DFT results

Compound	Case	Method	Remark	Molecular ΔE_ads (negative for binding) [eV]
Si0.5Ge0.5(100) surface with each dimer's Si bearing OH and its Ge bearing H, on alternate sides of the dimer row	tricarbonyl(trimethylenemethane)ruthenium adsorbed on a full inhibitor layer of (dimethylamino)trimethylsilane (bound by SiMe3(NMe2) + H* → SiC3H9* + C2H7N; 3.3 per nm²), 1.22 nm² cell	rev-vdW-DF2//r2SCAN+rVV10	not checked against measurements; one random arrangement of the alloy	-0.41
adsorbate-free (111) surface of CoSi2 whose outermost trilayer is Si-Co-Si	HfCl4 adsorbed on a full inhibitor layer of butanethiol (bound by BuSH → C4H9S* + H*; 3.6 per nm²), 1.10 nm² cell	rev-vdW-DF2//r2SCAN+rVV10	not checked against measurements	-0.37
α-cristobalite SiO2(101) with 4.9 Si-H per nm²	RuO4 adsorbed, 1.63 nm² cell	HSE06-D3(BJ)//r2SCAN+rVV10	not checked against measurements; a lower, reacted state exists	-0.38
Si(100)-(2×1), with one Cl on each dimer atom	(cyclopentadienyl)tris(dimethylamido)hafnium adsorbed, 1.18 nm² cell	r2SCAN+rVV10	not checked against measurements; an electron probably moves on adsorption	-0.62
clean W(110)	dichlorobis(cyclopentadienyl)hafnium adsorbed on a full inhibitor layer of butanethiol (bound by BuSH → C4H9S* + ½ H2; 6.1 per nm²), 1.48 nm² cell	r2SCAN+rVV10	not checked against measurements	-0.38
bare C54-TiSi2(001)	MoCl5 adsorbed on a full inhibitor layer of 3-hexyne (bound by hexyne → C6H9* + H*; 2.6 per nm²), less one molecule per cell,, 1.57 nm² cell	optB88-vdW//r2SCAN+rVV10	not checked against measurements; the slab has a lower form	-5.81
clean Ru(0001)	H2 adsorbed on a full inhibitor layer of butyltrihydroxysilane (bound by Si(nBu)(OH)3 → SiC4H11O3* + ½ H2; 5.1 per nm²), 1.57 nm² cell	RPBE//r2SCAN+rVV10	r2SCAN+rVV10 missed its lab check on layers' densities and losses	0.36
(0001) surface of wurtzite CoO bearing 5.7 bridging OH groups per square nanometre, representing cobalt native oxide	tetrakis(dimethylamido)hafnium adsorbed on a full inhibitor layer of ethanol (bound by EtOH + OH* → C2H5O* + H2O; 5.7 per nm²), 1.40 nm² cell	HSE06-D3(BJ)//r2SCAN+rVV10	not checked against measurements	-0.68